Calculated properties

Calculations on the encounter complex for gas-phase conversion of Hf(C2H5)Cl3 and Zn(C2H5)2 into Hf(C2H5)2Cl2 and Zn(C2H5)Cl by ligand exchange (spin-zero state) with ωB97X-D3(BJ) yield a Zn–Cl separation for the bond created by the reaction of 2.79 Å and a Zn-Cl MBO (bond formed on reaction) of 0.16.

Calculations on the reaction O-H* + PCl3 → O-PCl2* + HCl (first ligand exchange) on hydroxylated α-Al2O3(0001) with 15.3 bridging OH per nm² (calculated in a cell of 1.37 square nanometers) with transition-state theory on HSE06-D3(BJ)//r²SCAN+rVV10 (remark: r2SCAN+rVV10 missed its lab check on barriers) yield a log10(k/s⁻¹) from the adsorbed state at 300 °C of 5.9 and a log10(k/s⁻¹) from the adsorbed state at 400 °C of 6.9.

With LAK on r²SCAN geometries, we obtain for an In atom (bonded to 6 O; 3.68 Å from the defect) at an O vacancy holding one H (charge +1; as H on metal; the missing O was bonded to 1 In, 1 Ga and 1 Zn; nearest metals Ga at 1.8 Å, Zn at 2.0 Å, In at 2.2 Å, In at 3.3 Å and In at 3.7 Å) in In-Ga-Zn oxide (amorphous, 10:1:1 metal atomic ratio) (remark: such values missed their lab check, which had only other elements; a learned potential made the glass; the structure isn't a minimum in HSE06) a C_Q(¹¹⁵In) of 268 MHz.

With transition-state theory on rev-vdW-DF2//r²SCAN+rVV10, we obtain for the etch step (*N)2SiF2 + H2O(g) → (*N)SiF2(OH) + *NH (H2O breaking the Si-N back bond; once the site has reacted with 1 HF; the site also has a dative bond to *NH2) on β-Si3N4(0001) with 6.0 F and 6.0 NH per nm² (1.50 nm² cell) (remark: r2SCAN+rVV10 missed its lab check on barriers; a higher saddle may lie on the way; a lower path may exist) a log10 of the reaction rate per free site in s⁻¹ from the gas phase at 1 Torr and 25 °C of -11.5, a log10 of the reaction rate per free site in s⁻¹ from the gas phase at 1 Torr and 250 °C of -6.0, a log10 of the reaction rate per free site in s⁻¹ from the gas phase at 1 Torr and 600 °C of -3.1, a log10(k/s⁻¹) for barrier crossing from the adsorbed state at 25 °C of -7.2, a log10(k/s⁻¹) for barrier crossing from the adsorbed state at 250 °C of 0.4 and a log10(k/s⁻¹) for barrier crossing from the adsorbed state at 600 °C of 4.3.

With PBE0-D3(BJ) on r²SCAN+rVV10 geometries, we obtain for the reaction Si-O + HCl → Si-Cl + H-O of one molecule with one Si-O bond in amorphous Si4O5N2 (at one 1.64 Å bond picked for a low transition state and for a low product, with the attacked Si bonded to 3 O and 1 N, and the leaving O to 2 Si at an angle of 94° to the bond) (remark: barely checked against measurements; a learned potential made the glass; probably about 0.2 eV too low, to judge by coupled cluster on molecules) a saddle-point energy (isolated molecule + pristine glass taken as zero) of 0.08 eV and an energy barrier relative to the most stable pre-reaction complex at the bond of 0.55 eV.

Calculations on an O atom (bonded to 3 Ga and 1 Zn at 1.88 to 2.20 Å) in amorphous Ga-Zn-O with Ga:Zn = 5:1 (defect-free, melt-quenched sample 4) with LAK on r²SCAN geometries (remark: such values missed their lab check; a learned potential made the glass) yield a ¹⁷O quadrupolar coupling constant C_Q of 4.04 MHz.

Calculations on Au_Si in 3C-carborundum (F-43m) (3C polytype, charge +2, spin 1/2, about C3v symmetry, nucleus: Si with 4 C at 1.87 to 1.88 Å, 1.88 Å from the atom with the most spin, mean of 3 alike) with PBEsol on HSE06 geometries yield a net spin within the atom's Voronoi cell of 0.010 electrons.

Calculations on a Ge dangling bond (backed by three Ge) (charge +1; 0.3 Å into the Ge from the interface; nearest its centre are Ge at 0.0 Å, O at 1.8 Å and Ge at 2.5 Å) in a stack of Al2O3/Ge(001) with PBEsol on HSE06 geometries (remark: atoms' shifts narrowly missed their lab check; one small model of the interface; includes a wider rearrangement of the stack) yield a defect-induced O 1s BE shift without final-state effects (one atom 3.3 Å from the defect center, lower signed value of the 2 site types there) of 0.23 eV, an initial-state O 1s core-level shift (CLS) in binding energy due to the defect for a single atom at 3.3 Å from its centre (higher in value of 2 inequivalent sites there) of 0.48 eV, a defect-induced Al 2p core-level binding-energy shift without final-state effects, for an individual atom 3.4 Å from the defect centre of 1.11 eV, a defect-induced Ge 2p BE shift without final-state effects (one atom 3.8 Å from the defect center, lower signed value of the 2 site types there) of 0.25 eV, an initial-state Ge 2p core-level shift (CLS) in binding energy due to the defect for a single atom at 3.8 Å from its centre (higher in value of 2 inequivalent sites there) of 0.31 eV and a defect-induced O 1s core-level binding-energy shift without final-state effects, for an individual atom 3.8 Å from the defect centre of 0.44 eV.

Calculations on a loss peak (mostly the C-H stretch of CH3 bonded to N; the higher in wavenumber of 2 such) in the infrared difference spectrum (after less before, reacting groups only, field normal to the surface, 20 cm-1 line width) of the step NMe2* + H* → HNMe2 (earlier: HNMe2 dissociates at a bond to H) on Mo(110) with no preadsorbed species (cell covering 1.1 square nanometres) with r²SCAN+rVV10 (remark: such values missed their lab check in r2SCAN+rVV10; the product may have lower forms) yield a harmonic frequency ω of 2982 cm-1.

Calculations on the band of the antisymmetric N-C stretch of CH3 bonded to N (mixed with the rock of CH3 bonded to N; one mode per cell) at the reacting site after the step SiMe3(NMe2) → SiMe3* + NMe2* on siloxane-terminated α-quartz SiO2(0001) (cell covering 1.4 square nanometres) with PBEsol (remark: the product may have lower forms) yield an average length of the stretching bonds of 1.451 Å.

Calculations on a suspended (001)-oriented film, 2.34 nm in thickness, of tantalum monoarsenide (TaAs) (I41md) (16-atomic-layer slab, asymmetrically terminated with tantalum on top, at 300 K, conduction along the high-conductance in-plane <100> axis) with r2SCAN (remark: not checked against measurements; a lower magnetic state may have been missed; the relaxation wasn't fully converged; magnetic here, unlike the bulk, perhaps spuriously) yield a ballistic conductance per unit width for a Fermi level shift of -0.2 eV of 8.87 G₀/nm, a ballistic conductance per unit width for a Fermi level shift of -0.1 eV of 7.47 G₀/nm, a ballistic conductance per unit width for a Fermi level shift of +0.1 eV of 5.27 G₀/nm and a ballistic conductance per unit width for a Fermi level shift of +0.2 eV of 4.92 G₀/nm.

Calculations on the gas-phase ligand exchange Ir(hfac)(CO)2 + AlCl3 → IrCl(CO)2 + Al(hfac)Cl2 (hfac: hexafluoroacetylacetonate) with ωB97X-D3(BJ) yield an entropy of the singlet transition state for step 2 of 2 relative to the separated reactants at 298 K and 1 bar of -191.6 J/(mol K) and a ΔZPE‡ relative to separated reactants (singlet path, step 2 of 2) of 2.2 kJ mol⁻¹.

With r²SCAN + T-matrix and Boltzmann transport, we obtain for Al_i in gallium(III) nitride (GaN) (+1 charge state, 1 × 10²⁰ defects per cm³, excluding phonon scattering by free carriers) (remark: this method missed its lab check on dopants that give free carriers; the defect's scattering is probably a little low) a mode-averaged phonon-defect scattering rate at ν = 1 THz of 0.31 ns⁻¹, a mode-averaged phonon-defect scattering rate at ν = 1.5 THz of 6.5 ns⁻¹, a mode-averaged phonon-defect scattering rate at ν = 2 THz of 230 ns⁻¹, a mode-averaged phonon-defect scattering rate at ν = 3 THz of 17 ns⁻¹, a mode-averaged phonon-defect scattering rate at ν = 4 THz of 83 ns⁻¹ and a mode-averaged phonon-defect scattering rate at ν = 6 THz of 99 ns⁻¹.

Calculations on F_O–Si_Hf in hafnium orthosilicate (HfSiO4) (I41/amd) (q = -1) with r2SCAN (remark: such values missed their lab check) yield an initial-state ΔEB(O 1s), defective minus perfect crystal, for a single atom 2.4 Å from the defect centre (lower signed value of 2 site types there) of -0.93 eV, an initial-state chemical shift of the oxygen 1s binding energy, referenced to the perfect lattice, for the atom with the higher value of 2 distinct kinds lying 2.4 Å from the centre of the defect of -0.22 eV, an O 1s binding energy shift relative to defect-free bulk in the initial-state approximation (single atom 2.5 Å from the defect centre) of -1.01 eV, an initial-state ΔEB(O 1s), defective minus perfect crystal, for a single atom 2.6 Å from the defect centre (lower signed value of 2 site types there) of -1.46 eV, an initial-state chemical shift of the oxygen 1s binding energy, referenced to the perfect lattice, for the atom with the higher value of 2 distinct kinds lying 2.6 Å from the centre of the defect of -1.30 eV and an O 1s binding energy shift relative to defect-free bulk in the initial-state approximation (single atom 3.0 Å from the defect centre) of -0.02 eV.

With HSE06//r²SCAN+rVV10, we obtain for the reaction 1/2 F2(g) → F(surface) on F-terminated Si(111) (one F per top Si atom) with 1.7 F per nm² additionally adsorbed (simulation cell with a 1.15 nm² cross-section parallel to the surface) (remark: r2SCAN+rVV10 missed its lab check on metals; a rebuilt layer, which a real surface needn't reach) an average reaction energy from zero to this coverage of -3.18 eV.

Calculations on an In atom (with a share of the trapped electrons; neighbours O at 2.13, 2.17, 2.24 and 2.40 Å; nearest metal Ga at 2.99 Å; 4.08 Å from the defect) at interstitial H (charge -1; as a hydroxyl; nearest metals In at 2.4 Å, In at 2.5 Å, In at 2.5 Å, In at 2.9 Å and Ga at 3.2 Å) in amorphous In-Ga-O with In:Ga = 2:1 with r²SCAN ΔSCF (remark: not checked against measurements; a learned potential made the glass; it may ionize in a larger cell; metals trap two of the electrons, and in HSE06 such forms are almost never as stable as charge +1; includes a lasting rearrangement of the glass; without the cell's charged background, about 0.2 eV higher per unit of positive charge) yield an In 3d core-level binding energy shift relative to the In average in the defect-free film of -0.85 eV.

With binary-encounter-Bethe (BEB) theory on G0W0 levels//ωB97X-D3(BJ), we obtain for gaseous B(CH2SiMe3)Cl2 (name: dichloro(trimethylsilylmethyl)borane) (remark: this method missed its lab check) a maximum total electron-impact ionization cross section of 24.4 Å².

With ωB97M-V/C-PCM//B3LYP-D4 with no outer waters and a literature proton hydration energy, we obtain for the aqueous equilibrium [Pb(C2H7O7P2)(H2O)4]⁺ ⇌ [Pb(C2H6O7P2)(H2O)3] + H2O + H⁺ (ligand, in any protonation state: 1-hydroxyethane-1,1-diphosphonate) (remark: the same calculation in ωB97M-V/SMD missed its lab check) a pKa (25 °C) of -3.3.

With r2SCAN, we obtain for Ca_Al–H_i in aluminium nitride (AlN) (charge 0, Cs symmetry, atom: the defect's H, with 1 N as neighbours) an on-site force constant along the stiffest axis (all other atoms fixed) of 39.6 eV/Å², a self-force constant along the middle principal axis with the rest of the lattice frozen of 3.82 eV/Å², a smallest eigenvalue of the on-site force-constant matrix with all other atoms held fixed of 3.40 eV/Å² and a harmonic zero-point energy difference (H minus D) of 93 meV.

With r²SCAN on HSE06 geometries, we obtain for vanadium (V, which isn't a vacancy) on Zr's site in monoclinic ZrO2 (P21/c) (charge 0, spin 1/2, about C1 symmetry, nucleus: O with 1 V at 1.76 Å and 2 Zr at 2.27 to 2.28 Å, 1.76 Å from the atom with the most spin) a nuclear quadrupole coupling constant of ¹⁷O of -1.57 MHz and a net spin within the atom's Voronoi cell of -0.050 electrons.

Calculations on the dissociation of adsorbed Si2H6 into SiH3SiH2* and H* on Ir(211) bearing 1.6 hexafluoroacetylacetonate per nm² (1.82 nm² cell, hfac: hexafluoroacetylacetonate) with harmonic transition-state theory on optB88-vdW//rev-vdW-DF2 (remark: the same calculation in rev-vdW-DF2 missed its lab check on clean surfaces' barriers; a bond is so stretched that an adsorbate may be little more than its pieces) yield a log10 of the reverse rate constant in s⁻¹ at 300 °C, per site at unit coverages of -11.5.

Calculations on the gas-phase silylation Ni(dmap)2 + Si2H6 → Ni(SiH3)(dmap) + SiH3OCH(CH2N(CH3)2)(CH3) (dmap: 1-dimethylamino-2-propoxide) with ωB97X-D3(BJ) yield a transition-state entropy at 298 K and 1 bar (relative to the separated reactants, triplet path) of -177.1 J/(mol K) and a zero-point contribution to the transition-state enthalpy (relative to the separated reactants, triplet path) of 8.4 kJ/mol.

With r2SCAN, we obtain for an O atom (bonded to 3 Ga; 2.82 Å from the defect) at an O vacancy holding one H (charge +1; as H on metal; the missing O was bonded to 2 Ga and 1 Zn; nearest metals Ga at 1.6 Å, Zn at 2.4 Å, Ga at 2.4 Å, Ga at 3.1 Å and Ga at 3.1 Å) in amorphous Ga-Zn-O with Ga:Zn = 2:1 (remark: not checked against measurements; a learned potential made the glass; without the cell's charged background, about 0.2 eV higher per unit of positive charge; with the core hole its sign may differ) an initial-state O 1s binding energy relative to the average for oxygen in the defect-free film of 0.62 eV and an initial-state ΔBE(O 1s) vs. the same atom without the defect of 0.14 eV.

Calculations on Na on In's site in zinc-blende InP (F-43m) (charge -1, spin 1/2, about C3v symmetry, nucleus: In with 4 P at 2.55 to 2.56 Å, 4.52 Å from the atom with the most spin, mean of 3 alike) with HSE06 (remark: the isotropic part lacks core polarization) yield a ¹¹⁵In isotropic hyperfine constant of -15.2 MHz and a b(¹¹⁵In) (A∥ = a + 2b) of -0.43 MHz.